Relaxed structures from a DFT study of these cases:
- a layer of atomic F on the Al/Ni-terminated NiAl(110) surface; 5.7 F atoms/nm²
- subsurface interstitial F under the Al/Ni-terminated NiAl(110) surface
- the transition state for diffusion of F into the Al/Ni-terminated NiAl(110) surface

They can include metastable forms, forms that only their symmetry keeps from distorting, and reference structures, such as a clean host or a free molecule. Many lattices were held, and may come from another functional. Learned potentials proposed many of the starting structures, and made any amorphous part.

A slab (36 Al, 4 F and 36 Ni atoms), relaxed in rev-vdW-DF2 with the first 24 atoms held:
76
Lattice="8.6358 0 0 -2.8786 8.1419 0 0 0 23.7" pbc="T T F"
Ni 0 0 5.5
Al 6.237 0.678 5.5
Ni 3.838 1.357 5.5
Al 1.439 2.035 5.5
Ni -0.96 2.714 5.5
Al 5.277 3.392 5.5
Ni 2.879 4.071 5.5
Al 0.48 4.75 5.5
Ni -1.919 5.428 5.5
Al 4.318 6.106 5.5
Ni 1.919 6.785 5.5
Al -0.48 7.463 5.5
Al 4.318 0 7.535
Ni 1.919 0.678 7.535
Al -0.48 1.357 7.535
Ni 5.757 2.035 7.535
Al 3.358 2.714 7.535
Ni 0.959 3.392 7.535
Al -1.439 4.071 7.535
Ni 4.798 4.75 7.535
Al 2.399 5.428 7.535
Ni 0 6.106 7.535
Al -2.399 6.785 7.535
Ni 3.838 7.463 7.535
Al 6.237 0.686 9.565
Ni 3.839 1.357 9.57
Al 1.441 2.028 9.565
Ni -0.955 2.721 9.562
Al 5.278 3.393 9.566
Ni 2.876 4.064 9.562
Al 0.479 4.757 9.565
Ni -1.918 5.428 9.571
Al 4.32 6.099 9.565
Ni 1.923 6.792 9.562
Al -0.479 7.464 9.566
Ni 5.754 8.135 9.562
Al 4.317 0.013 11.615
Ni 1.923 0.663 11.607
Al -0.478 1.358 11.594
Ni 5.757 2.052 11.607
Al 3.364 2.702 11.615
Ni 0.961 3.393 11.576
Al -1.44 4.084 11.615
Ni 4.802 4.734 11.607
Al 2.401 5.429 11.594
Ni 0 6.123 11.607
Al -2.394 6.773 11.615
Ni 3.84 7.464 11.576
Al 6.255 0.67 13.583
Al 1.428 2.046 13.584
Ni 7.657 2.725 13.632
Ni 2.904 4.063 13.632
Al 0.498 4.741 13.583
Al 4.306 6.117 13.583
Ni 1.9 6.795 13.632
Ni -2.853 8.134 13.632
Ni 3.841 1.358 13.746
Al 5.28 3.393 13.659
Ni -1.916 5.429 13.746
Al -0.477 7.464 13.659
Ni 1.862 0.807 15.499
Ni 5.821 1.908 15.499
Ni 0.964 3.394 15.519
Ni 4.741 4.878 15.499
Ni 0.064 5.978 15.498
Ni 3.842 7.465 15.519
Al -0.474 1.358 15.751
Al 3.29 2.779 15.813
Al -1.362 4.009 15.813
Al 2.404 5.429 15.751
Al 6.168 6.85 15.814
Al 1.517 8.08 15.812
F 3.377 0.138 17.18
F 4.293 2.561 17.189
F 6.254 4.211 17.18
F -1.466 6.634 17.19

A slab (36 Al, 4 F and 36 Ni atoms), relaxed in rev-vdW-DF2 with the first 24 atoms held:
76
Lattice="8.6358 0 0 -2.8786 8.1419 0 0 0 23.7" pbc="T T F"
Ni 0 0 5.5
Al 6.237 0.678 5.5
Ni 3.838 1.357 5.5
Al 1.439 2.035 5.5
Ni -0.96 2.714 5.5
Al 5.277 3.392 5.5
Ni 2.879 4.071 5.5
Al 0.48 4.75 5.5
Ni -1.919 5.428 5.5
Al 4.318 6.106 5.5
Ni 1.919 6.785 5.5
Al -0.48 7.463 5.5
Al 4.318 0 7.535
Ni 1.919 0.678 7.535
Al -0.48 1.357 7.535
Ni 5.757 2.035 7.535
Al 3.358 2.714 7.535
Ni 0.959 3.392 7.535
Al -1.439 4.071 7.535
Ni 4.798 4.75 7.535
Al 2.399 5.428 7.535
Ni 0 6.106 7.535
Al -2.399 6.785 7.535
Ni 3.838 7.463 7.535
Al 6.235 0.668 9.564
Ni 3.835 1.367 9.56
Al 1.432 2.04 9.559
Ni 7.657 2.708 9.566
Al 5.272 3.403 9.557
Ni 2.874 4.075 9.577
Al 0.478 4.739 9.563
Ni -1.911 5.433 9.569
Al 4.321 6.106 9.564
Ni 1.919 6.768 9.566
Al -0.478 7.465 9.566
Ni -2.875 8.14 9.577
Ni 1.916 0.705 11.582
Al 8.155 1.335 11.612
Ni 5.74 2.053 11.558
Al 3.348 2.741 11.615
Ni 0.942 3.38 11.604
Al -1.442 4.078 11.612
Ni 4.803 4.762 11.6
Al 2.402 5.406 11.636
Ni 0.012 6.081 11.586
Al -2.398 6.792 11.623
Ni 3.839 7.436 11.601
Al 1.442 8.139 11.583
Al 6.222 0.711 13.547
Al -0.463 7.454 13.533
Ni 3.834 1.382 13.594
Al 1.443 2.042 13.625
Ni -0.933 2.698 13.61
Al 5.298 3.395 13.599
Al 0.485 4.74 13.641
Al 4.33 6.097 13.644
Ni 1.919 6.774 13.644
Ni -1.923 5.448 13.68
Ni 2.889 4.074 13.808
Ni -2.87 8.119 13.776
Ni 2.041 0.596 15.409
Ni 3.762 7.568 15.405
Ni 5.794 2.034 15.517
Ni 4.823 4.671 15.513
Ni -0.062 6.179 15.486
Ni 0.91 3.367 15.556
Al -1.395 4.054 15.731
Al 4.333 0.031 15.75
Al 8.11 1.376 15.864
Al 3.467 2.675 15.868
Al 2.349 5.48 15.857
Al -2.363 6.923 16.088
F 0.094 0.295 17.236
F 2.339 2.835 17.199
F 5.702 5.736 17.244
F 2.565 5.752 17.52

A slab (36 Al, 4 F and 36 Ni atoms), relaxed in rev-vdW-DF2 with the first 24 atoms held:
76
Lattice="8.6358 0 0 -2.8786 8.1419 0 0 0 23.7" pbc="T T F"
Ni 0 0 5.5
Al 6.237 0.678 5.5
Ni 3.838 1.357 5.5
Al 1.439 2.035 5.5
Ni -0.96 2.714 5.5
Al 5.277 3.392 5.5
Ni 2.879 4.071 5.5
Al 0.48 4.75 5.5
Ni -1.919 5.428 5.5
Al 4.318 6.106 5.5
Ni 1.919 6.785 5.5
Al -0.48 7.463 5.5
Al 4.318 0 7.535
Ni 1.919 0.678 7.535
Al -0.48 1.357 7.535
Ni 5.757 2.035 7.535
Al 3.358 2.714 7.535
Ni 0.959 3.392 7.535
Al -1.439 4.071 7.535
Ni 4.798 4.75 7.535
Al 2.399 5.428 7.535
Ni 0 6.106 7.535
Al -2.399 6.785 7.535
Ni 3.838 7.463 7.535
Ni 8.631 0.008 9.548
Ni 7.678 2.704 9.547
Ni 6.716 5.428 9.536
Al 6.227 0.673 9.564
Ni 3.837 1.357 9.6
Al 1.447 2.04 9.564
Al 5.274 3.385 9.56
Ni 2.888 4.07 9.603
Al 0.488 4.743 9.561
Al 4.307 6.111 9.56
Ni 1.907 6.785 9.602
Al -0.48 7.47 9.561
Ni 1.922 0.694 11.599
Al 8.153 1.355 11.59
Ni 5.746 2.018 11.597
Ni 0.977 3.383 11.605
Al 7.199 4.053 11.561
Ni 4.794 4.749 11.567
Ni -0.005 6.104 11.566
Al 6.226 6.8 11.563
Ni 3.813 7.469 11.603
Al 3.359 2.714 11.668
Al 2.395 5.427 11.655
Al 1.43 8.139 11.667
Ni 6.71 5.424 13.51
Ni 8.627 0.012 13.61
Al 6.232 0.677 13.629
Al 1.434 2.035 13.634
Ni 7.676 2.7 13.607
Al 5.272 3.405 13.578
Al 0.462 4.76 13.573
Al 4.324 6.094 13.575
Al -0.485 7.444 13.576
Ni 3.832 1.354 13.803
Ni 2.863 4.073 13.804
Ni 1.924 6.78 13.802
Ni 1.878 0.595 15.457
Ni 5.791 2.103 15.461
Ni 0.868 3.434 15.458
Ni 4.823 4.767 15.468
Ni -0.037 6.085 15.469
Ni 3.917 7.43 15.461
Al 7.166 4.112 15.741
Al 6.25 6.735 15.737
Al 8.144 1.355 15.984
Al 3.365 2.719 16.05
Al 2.397 5.426 16.082
Al 1.437 8.133 16.052
F 3.814 1.349 17.292
F 2.797 4.019 17.313
F 1.984 6.821 17.316
F -0.411 1.362 17.685

A slab (36 Al, 4 F and 36 Ni atoms), relaxed in rev-vdW-DF2 with the first 24 atoms held:
76
Lattice="8.6358 0 0 -2.8786 8.1419 0 0 0 23.7" pbc="T T F"
Ni 0 0 5.5
Al 6.237 0.678 5.5
Ni 3.838 1.357 5.5
Al 1.439 2.035 5.5
Ni -0.96 2.714 5.5
Al 5.277 3.392 5.5
Ni 2.879 4.071 5.5
Al 0.48 4.75 5.5
Ni -1.919 5.428 5.5
Al 4.318 6.106 5.5
Ni 1.919 6.785 5.5
Al -0.48 7.463 5.5
Al 4.318 0 7.535
Ni 1.919 0.678 7.535
Al -0.48 1.357 7.535
Ni 5.757 2.035 7.535
Al 3.358 2.714 7.535
Ni 0.959 3.392 7.535
Al -1.439 4.071 7.535
Ni 4.798 4.75 7.535
Al 2.399 5.428 7.535
Ni 0 6.106 7.535
Al -2.399 6.785 7.535
Ni 3.838 7.463 7.535
Ni -0.002 0.009 9.547
Ni -0.957 2.706 9.547
Ni -1.919 5.428 9.536
Al 6.228 0.674 9.564
Ni 3.838 1.357 9.601
Al 1.448 2.04 9.564
Al 5.275 3.386 9.561
Ni 2.889 4.071 9.603
Al 0.489 4.745 9.56
Al 4.309 6.111 9.561
Ni 1.91 6.785 9.603
Al -0.477 7.47 9.561
Ni 1.926 0.694 11.597
Al -0.48 1.357 11.587
Ni 5.749 2.021 11.598
Ni 0.98 3.387 11.602
Al -1.433 4.055 11.562
Ni 4.798 4.75 11.569
Ni 0 6.106 11.569
Al 6.23 6.801 11.563
Ni 3.816 7.47 11.604
Al 3.362 2.716 11.669
Al 2.398 5.428 11.658
Al 1.434 8.141 11.667
Ni -1.919 5.428 13.511
Ni -0.005 0.014 13.604
Al 6.236 0.678 13.629
Al 1.436 2.036 13.626
Ni 7.678 2.7 13.603
Al 5.278 3.408 13.58
Al 0.468 4.758 13.578
Al 4.329 6.098 13.577
Al -0.481 7.449 13.58
Ni 3.837 1.357 13.804
Ni 2.869 4.075 13.805
Ni 1.926 6.781 13.804
Ni 1.873 0.614 15.459
Ni 5.798 2.105 15.459
Ni 0.874 3.416 15.462
Ni 4.83 4.77 15.469
Ni -0.035 6.086 15.469
Ni 3.921 7.434 15.461
Al 7.176 4.114 15.736
Al -2.379 6.743 15.736
Al 8.154 1.357 16.009
Al 3.36 2.719 16.05
Al 1.429 8.134 16.05
Al 2.395 5.426 16.079
F 3.837 1.355 17.292
F 2.806 4.029 17.313
F 1.992 6.826 17.312
F 8.132 1.348 17.712

A slab (36 Al, 4 F and 36 Ni atoms), relaxed in rev-vdW-DF2 with the first 24 atoms held:
76
Lattice="8.6358 0 0 -2.8786 8.1419 0 0 0 23.7" pbc="T T F"
Ni 0 0 5.5
Al 6.237 0.678 5.5
Ni 3.838 1.357 5.5
Al 1.439 2.035 5.5
Ni -0.96 2.714 5.5
Al 5.277 3.392 5.5
Ni 2.879 4.071 5.5
Al 0.48 4.75 5.5
Ni -1.919 5.428 5.5
Al 4.318 6.106 5.5
Ni 1.919 6.785 5.5
Al -0.48 7.463 5.5
Al 4.318 0 7.535
Ni 1.919 0.678 7.535
Al -0.48 1.357 7.535
Ni 5.757 2.035 7.535
Al 3.358 2.714 7.535
Ni 0.959 3.392 7.535
Al -1.439 4.071 7.535
Ni 4.798 4.75 7.535
Al 2.399 5.428 7.535
Ni 0 6.106 7.535
Al -2.399 6.785 7.535
Ni 3.838 7.463 7.535
Ni 8.631 0.009 9.548
Ni 7.678 2.704 9.547
Ni -1.918 5.428 9.536
Al 6.227 0.674 9.564
Ni 3.837 1.358 9.599
Al 1.447 2.04 9.565
Al 5.275 3.386 9.56
Ni 2.889 4.069 9.604
Al 0.49 4.742 9.561
Al 4.308 6.11 9.559
Ni 1.908 6.784 9.601
Al -0.479 7.472 9.561
Ni 1.926 0.697 11.6
Al -0.478 1.357 11.59
Ni 5.75 2.02 11.597
Ni 0.983 3.382 11.607
Al -1.433 4.053 11.562
Ni 4.798 4.749 11.568
Ni -0.002 6.104 11.562
Al 6.23 6.801 11.561
Ni 3.818 7.468 11.6
Al 3.363 2.714 11.67
Al 2.399 5.427 11.656
Al 1.435 8.14 11.663
Ni 6.711 5.426 13.508
Ni 0.001 0.015 13.61
Al 6.239 0.676 13.622
Al 1.442 2.035 13.643
Ni -0.95 2.699 13.612
Al 5.279 3.405 13.581
Al 0.465 4.764 13.569
Al 4.33 6.099 13.576
Al -0.477 7.441 13.569
Ni 3.841 1.355 13.803
Ni 2.869 4.075 13.804
Ni 1.93 6.781 13.802
Ni 1.9 0.577 15.451
Ni 5.808 2.092 15.462
Ni 0.87 3.456 15.454
Ni 4.828 4.772 15.467
Ni -0.032 6.089 15.469
Ni 3.919 7.443 15.464
Al 7.166 4.115 15.735
Al 6.252 6.736 15.737
Al 8.156 1.352 15.969
Al 3.383 2.721 16.041
Al 2.407 5.428 16.082
Al 1.451 8.132 16.055
F 3.804 1.349 17.288
F 2.789 4.006 17.305
F 1.978 6.812 17.322
F -0.26 1.435 17.658

A slab (36 Al, 4 F and 36 Ni atoms), relaxed in rev-vdW-DF2 with the first 24 atoms held:
76
Lattice="8.6358 0 0 -2.8786 8.1419 0 0 0 23.7" pbc="T T F"
Ni 0 0 5.5
Al 6.237 0.678 5.5
Ni 3.838 1.357 5.5
Al 1.439 2.035 5.5
Ni -0.96 2.714 5.5
Al 5.277 3.392 5.5
Ni 2.879 4.071 5.5
Al 0.48 4.75 5.5
Ni -1.919 5.428 5.5
Al 4.318 6.106 5.5
Ni 1.919 6.785 5.5
Al -0.48 7.463 5.5
Al 4.318 0 7.535
Ni 1.919 0.678 7.535
Al -0.48 1.357 7.535
Ni 5.757 2.035 7.535
Al 3.358 2.714 7.535
Ni 0.959 3.392 7.535
Al -1.439 4.071 7.535
Ni 4.798 4.75 7.535
Al 2.399 5.428 7.535
Ni 0 6.106 7.535
Al -2.399 6.785 7.535
Ni 3.838 7.463 7.535
Ni 3.844 1.356 9.55
Ni 2.878 4.079 9.549
Ni 0.015 0.007 9.566
Al 6.245 0.676 9.554
Al 1.445 2.036 9.578
Ni -0.955 2.715 9.575
Al 5.282 3.396 9.558
Al 0.479 4.747 9.582
Ni -1.915 5.43 9.571
Al 4.322 6.112 9.558
Ni 1.921 6.779 9.56
Al -0.477 7.467 9.575
Ni 1.93 0.689 11.644
Al -0.461 1.359 11.621
Ni 5.774 2.024 11.565
Al 3.357 2.729 11.573
Ni 0.973 3.374 11.634
Al -1.433 4.066 11.623
Ni 4.802 4.768 11.575
Al 2.389 5.436 11.597
Ni -0.021 6.113 11.623
Al -2.394 6.801 11.61
Ni 3.858 7.475 11.586
Al 1.444 8.116 11.581
Ni 3.854 1.319 13.514
Al 6.222 0.683 13.606
Al 5.267 3.361 13.552
Ni 2.866 4.111 13.6
Al 0.474 4.757 13.62
Al 4.281 6.113 13.592
Ni -0.004 0.013 13.7
Ni -0.931 2.655 13.686
Ni -1.936 5.478 13.653
Ni 1.895 6.79 13.681
Al -0.501 7.487 13.705
Al 1.497 2.005 13.75
Ni 3.344 2.666 15.478
Ni 0.927 3.502 15.529
Ni 4.854 4.691 15.454
Ni 3.761 7.425 15.52
Ni 5.714 2.125 15.553
Ni 0.17 6.076 15.571
Al 4.291 0.152 15.68
Al -1.438 4.088 15.686
Al 7.986 1.299 15.796
Al 6.079 6.731 15.773
Al 2.482 5.305 16.003
F 0.476 1.781 17.017
F -1.361 6.965 17.01
Al 4.276 3.588 17.478
F 2.927 4.803 17.802
F 4.861 3.133 18.967

A slab (36 Al, 4 F and 36 Ni atoms), relaxed in rev-vdW-DF2 with the first 24 atoms held:
76
Lattice="8.6358 0 0 -2.8786 8.1419 0 0 0 23.7" pbc="T T F"
Ni 0 0 5.5
Al 6.237 0.678 5.5
Ni 3.838 1.357 5.5
Al 1.439 2.035 5.5
Ni -0.96 2.714 5.5
Al 5.277 3.392 5.5
Ni 2.879 4.071 5.5
Al 0.48 4.75 5.5
Ni -1.919 5.428 5.5
Al 4.318 6.106 5.5
Ni 1.919 6.785 5.5
Al -0.48 7.463 5.5
Al 4.318 0 7.535
Ni 1.919 0.678 7.535
Al -0.48 1.357 7.535
Ni 5.757 2.035 7.535
Al 3.358 2.714 7.535
Ni 0.959 3.392 7.535
Al -1.439 4.071 7.535
Ni 4.798 4.75 7.535
Al 2.399 5.428 7.535
Ni 0 6.106 7.535
Al -2.399 6.785 7.535
Ni 3.838 7.463 7.535
Ni 7.675 2.713 9.536
Ni 6.712 5.437 9.548
Ni 5.758 8.131 9.548
Al 6.234 0.671 9.56
Ni 3.847 1.355 9.602
Al 1.447 2.029 9.56
Al 5.266 3.397 9.56
Ni 2.866 4.07 9.601
Al 0.479 4.756 9.56
Al 4.307 6.101 9.564
Ni 1.917 6.784 9.599
Al -0.473 7.467 9.564
Ni 1.938 0.668 11.605
Al 8.16 1.339 11.562
Ni 5.754 2.035 11.566
Ni 0.955 3.39 11.565
Al 7.186 4.087 11.562
Ni 4.773 4.755 11.603
Ni 0.004 6.122 11.599
Al 6.234 6.783 11.591
Ni 3.828 7.446 11.598
Al 4.32 -0.001 11.667
Al 3.355 2.712 11.656
Al 2.391 5.425 11.665
Ni 7.67 2.712 13.508
Al 6.232 0.693 13.577
Al 1.422 2.046 13.572
Al 5.285 3.38 13.573
Al 0.475 4.729 13.573
Ni 6.71 5.441 13.611
Al 4.314 6.104 13.63
Al -0.484 7.462 13.635
Ni 5.758 8.127 13.61
Ni 3.823 1.359 13.803
Ni 2.884 4.066 13.803
Ni 1.914 6.783 13.802
Ni 1.827 0.723 15.457
Ni 5.782 2.054 15.468
Ni 0.922 3.371 15.468
Ni 4.875 4.711 15.461
Ni -0.036 6.02 15.455
Ni 3.87 7.534 15.459
Al 8.125 1.4 15.738
Al 7.21 4.022 15.737
Al 4.326 0.007 16.05
Al 6.228 6.781 15.972
Al 3.356 2.712 16.083
Al 2.396 5.419 16.053
F 3.743 1.299 17.313
F 2.937 4.105 17.318
F 1.902 6.779 17.292
F -2.339 6.807 17.674

A slab (36 Al, 4 F and 36 Ni atoms), relaxed in rev-vdW-DF2 with the first 24 atoms held:
76
Lattice="8.6358 0 0 -2.8786 8.1419 0 0 0 23.7" pbc="T T F"
Ni 0 0 5.5
Al 6.237 0.678 5.5
Ni 3.838 1.357 5.5
Al 1.439 2.035 5.5
Ni -0.96 2.714 5.5
Al 5.277 3.392 5.5
Ni 2.879 4.071 5.5
Al 0.48 4.75 5.5
Ni -1.919 5.428 5.5
Al 4.318 6.106 5.5
Ni 1.919 6.785 5.5
Al -0.48 7.463 5.5
Al 4.318 0 7.535
Ni 1.919 0.678 7.535
Al -0.48 1.357 7.535
Ni 5.757 2.035 7.535
Al 3.358 2.714 7.535
Ni 0.959 3.392 7.535
Al -1.439 4.071 7.535
Ni 4.798 4.75 7.535
Al 2.399 5.428 7.535
Ni 0 6.106 7.535
Al -2.399 6.785 7.535
Ni 3.838 7.463 7.535
Ni -0.958 2.722 9.543
Ni -1.919 5.428 9.547
Ni 5.756 8.134 9.543
Al 6.231 0.679 9.557
Ni 3.838 1.357 9.603
Al 1.445 2.035 9.557
Al 5.271 3.39 9.563
Ni 2.876 4.068 9.6
Al 0.486 4.754 9.564
Al 4.311 6.101 9.564
Ni 1.921 6.788 9.6
Al -0.474 7.466 9.563
Ni 1.924 0.684 11.588
Al -0.48 1.358 11.552
Ni 5.752 2.03 11.588
Ni 0.969 3.388 11.588
Al -1.442 4.083 11.582
Ni 4.788 4.741 11.592
Ni 0.01 6.114 11.592
Al 6.24 6.773 11.582
Ni 3.829 7.468 11.586
Al 4.319 0.005 11.665
Al 3.357 2.709 11.665
Al 2.399 5.428 11.655
Ni -0.006 0.02 13.538
Ni -0.951 2.695 13.538
Al 6.24 0.683 13.612
Al 1.438 2.031 13.615
Al 5.29 3.381 13.587
Al 0.476 4.736 13.584
Al 4.325 6.121 13.583
Al -0.49 7.475 13.586
Ni -1.918 5.428 13.666
Ni 3.839 1.357 13.827
Ni 2.86 4.062 13.778
Ni 1.94 6.794 13.777
Ni 4.766 4.739 15.412
Ni 0.036 6.12 15.412
Ni 1.855 0.627 15.495
Ni 5.824 2.084 15.494
Ni 0.876 3.39 15.489
Ni 3.924 7.467 15.487
Al -0.478 1.357 15.778
Al -1.445 4.093 15.862
Al -2.39 6.763 15.863
Al 4.352 0.009 16.068
Al 3.33 2.706 16.066
Al 2.402 5.43 16.083
F 6.715 5.424 17.186
F 3.834 1.355 17.315
F 2.854 4.056 17.335
F 1.933 6.796 17.338

A slab (36 Al, 4 F and 36 Ni atoms), relaxed in rev-vdW-DF2 with the first 24 atoms held:
76
Lattice="8.6358 0 0 -2.8786 8.1419 0 0 0 23.7" pbc="T T F"
Ni 0 0 5.5
Al 6.237 0.678 5.5
Ni 3.838 1.357 5.5
Al 1.439 2.035 5.5
Ni -0.96 2.714 5.5
Al 5.277 3.392 5.5
Ni 2.879 4.071 5.5
Al 0.48 4.75 5.5
Ni -1.919 5.428 5.5
Al 4.318 6.106 5.5
Ni 1.919 6.785 5.5
Al -0.48 7.463 5.5
Al 4.318 0 7.535
Ni 1.919 0.678 7.535
Al -0.48 1.357 7.535
Ni 5.757 2.035 7.535
Al 3.358 2.714 7.535
Ni 0.959 3.392 7.535
Al -1.439 4.071 7.535
Ni 4.798 4.75 7.535
Al 2.399 5.428 7.535
Ni 0 6.106 7.535
Al -2.399 6.785 7.535
Ni 3.838 7.463 7.535
Ni 0.009 0.015 9.544
Ni 3.823 1.395 9.544
Ni -0.959 2.714 9.545
Ni 2.894 4.033 9.544
Ni 6.707 5.412 9.544
Ni 1.922 6.786 9.536
Al 6.233 0.687 9.567
Al 1.443 2.038 9.607
Al 5.273 3.389 9.606
Al 0.485 4.744 9.57
Al 4.317 6.104 9.575
Al -0.478 7.465 9.577
Al 4.272 0.126 11.528
Al 2.451 5.304 11.528
Ni -0.198 6.009 11.54
Ni 4.017 7.557 11.538
Al -0.439 1.401 11.6
Al 7.155 4.022 11.601
Al 6.232 6.786 11.599
Ni 1.952 0.662 11.694
Ni 5.75 1.994 11.68
Al 3.358 2.713 11.718
Ni 0.968 3.434 11.681
Ni 4.767 4.762 11.691
F 1.885 6.772 12.526
Ni -0.003 0.021 13.606
Ni 7.671 2.706 13.629
Ni 6.711 5.407 13.605
Al 6.266 0.665 13.698
Al 1.445 2.046 13.69
Al 5.265 3.378 13.69
Al 0.437 4.749 13.701
Al 4.341 6.146 13.708
Al -0.515 7.423 13.715
Ni 3.839 1.322 13.875
Ni 2.869 4.102 13.869
Ni 1.921 6.781 14.553
Ni 1.892 0.663 15.581
Ni 5.786 2.014 15.579
Ni 0.926 3.406 15.583
Ni 4.816 4.766 15.576
Ni -0.115 6.037 15.667
Ni 3.951 7.526 15.67
Al -0.451 1.39 15.833
Al 7.159 4.033 15.83
Al 6.235 6.783 15.844
Al 3.357 2.714 16.205
Al 2.413 5.449 16.45
Al 1.418 8.119 16.444
F 3.834 1.386 17.558
F 2.877 4.04 17.562
F 1.916 6.786 17.71

A slab (36 Al, 4 F and 36 Ni atoms), relaxed in rev-vdW-DF2 with the first 24 atoms held:
76
Lattice="8.6358 0 0 -2.8786 8.1419 0 0 0 23.7" pbc="T T F"
Ni 0 0 5.5
Al 6.237 0.678 5.5
Ni 3.838 1.357 5.5
Al 1.439 2.035 5.5
Ni -0.96 2.714 5.5
Al 5.277 3.392 5.5
Ni 2.879 4.071 5.5
Al 0.48 4.75 5.5
Ni -1.919 5.428 5.5
Al 4.318 6.106 5.5
Ni 1.919 6.785 5.5
Al -0.48 7.463 5.5
Al 4.318 0 7.535
Ni 1.919 0.678 7.535
Al -0.48 1.357 7.535
Ni 5.757 2.035 7.535
Al 3.358 2.714 7.535
Ni 0.959 3.392 7.535
Al -1.439 4.071 7.535
Ni 4.798 4.75 7.535
Al 2.399 5.428 7.535
Ni 0 6.106 7.535
Al -2.399 6.785 7.535
Ni 3.838 7.463 7.535
Ni -0.948 2.763 9.532
Al 0.501 4.771 9.549
Ni -2.848 8.111 9.531
Al 6.235 0.682 9.562
Ni 3.87 1.352 9.593
Al 1.473 2.046 9.555
Al 5.284 3.386 9.579
Ni 2.907 4.09 9.597
Ni -1.914 5.428 9.553
Al 4.322 6.112 9.574
Ni 1.941 6.798 9.598
Al -0.457 7.46 9.551
Al 8.146 1.358 11.41
Ni 2.019 0.669 11.535
Ni 1.033 3.463 11.527
Al 7.187 4.071 11.593
Ni 4.782 4.743 11.587
Ni 0.01 6.111 11.574
Al -2.399 6.785 11.596
Ni 3.844 7.496 11.618
Ni 5.758 2.008 11.659
Al 3.355 2.709 11.65
Al 2.392 5.451 11.674
Al 1.453 8.121 11.68
F -0.078 1.519 13.223
Al 0.376 4.741 13.61
Ni 6.591 5.386 13.605
Al 4.174 6.026 13.644
Al -0.536 7.412 13.618
Al 6.142 0.611 13.678
Al 1.615 2.092 13.728
Al 5.032 3.375 13.676
Ni 7.306 3.025 13.805
Ni 5.716 7.703 13.82
Ni 3.795 1.223 13.859
Ni 2.713 4.15 13.91
Ni 1.812 6.739 13.891
Ni 0.707 3.348 15.548
Ni -0.182 6.035 15.543
Ni 1.713 0.567 15.551
Ni 5.691 1.998 15.553
Ni 4.67 4.738 15.595
Ni 3.796 7.437 15.573
Al 8.014 1.31 15.958
Al 7.011 4.075 15.968
Al 6.123 6.679 15.983
Al 3.227 2.676 16.094
Al 1.305 8.075 16.123
Al 2.23 5.389 16.15
F 3.638 1.297 17.351
F 2.637 3.976 17.37
F 1.854 6.769 17.41

A slab (36 Al, 4 F and 36 Ni atoms), relaxed in rev-vdW-DF2 with the first 24 atoms held:
76
Lattice="8.6358 0 0 -2.8786 8.1419 0 0 0 23.7" pbc="T T F"
Ni 0 0 5.5
Al 6.237 0.678 5.5
Ni 3.838 1.357 5.5
Al 1.439 2.035 5.5
Ni -0.96 2.714 5.5
Al 5.277 3.392 5.5
Ni 2.879 4.071 5.5
Al 0.48 4.75 5.5
Ni -1.919 5.428 5.5
Al 4.318 6.106 5.5
Ni 1.919 6.785 5.5
Al -0.48 7.463 5.5
Al 4.318 0 7.535
Ni 1.919 0.678 7.535
Al -0.48 1.357 7.535
Ni 5.757 2.035 7.535
Al 3.358 2.714 7.535
Ni 0.959 3.392 7.535
Al -1.439 4.071 7.535
Ni 4.798 4.75 7.535
Al 2.399 5.428 7.535
Ni 0 6.106 7.535
Al -2.399 6.785 7.535
Ni 3.838 7.463 7.535
Ni 8.617 0.031 9.534
Ni 7.671 2.671 9.533
Al 0.518 4.671 9.503
Ni -1.9 5.44 9.545
Al -0.496 7.547 9.507
Al 6.223 0.669 9.569
Ni 3.848 1.377 9.64
Al 1.457 2.043 9.622
Al 5.28 3.397 9.575
Ni 2.904 4.063 9.641
Al 4.317 6.107 9.575
Ni 1.937 6.79 9.588
Ni 0.07 6.124 11.183
Al -0.451 1.365 11.604
Ni 5.763 2.002 11.591
Al 7.196 4.052 11.554
Ni 4.79 4.765 11.615
Al 6.224 6.806 11.56
Ni 3.826 7.481 11.616
Ni 1.953 0.672 11.713
Al 3.367 2.714 11.719
Ni 0.978 3.421 11.711
Al 2.404 5.444 11.722
Al 1.45 8.128 11.742
F -0.294 6.012 13.144
Ni -0.916 2.772 13.575
Al 5.299 3.357 13.619
Ni -2.816 8.122 13.594
Al 6.314 0.709 13.662
Al 1.457 2.041 13.729
Ni 6.46 5.356 13.653
Al 4.281 6.143 13.658
Ni 3.902 1.39 13.891
Ni 2.952 4.052 13.888
Al 0.67 4.645 13.914
Al -0.416 7.667 13.948
Ni 2.032 6.882 14.133
Ni 5.843 2.102 15.541
Ni 4.872 4.758 15.551
Ni 4.006 7.511 15.598
Ni 1.846 0.804 15.748
Ni 0.988 3.297 15.734
Al 8.142 1.393 15.847
Al -1.397 4.092 15.826
Ni 0.058 6.102 15.81
Al -2.335 6.783 15.839
Al 3.46 2.76 16.249
Al 4.468 0.053 16.252
Al 2.545 5.479 16.258
F 3.896 1.352 17.494
F 2.897 4.105 17.515
F 1.993 6.821 17.518
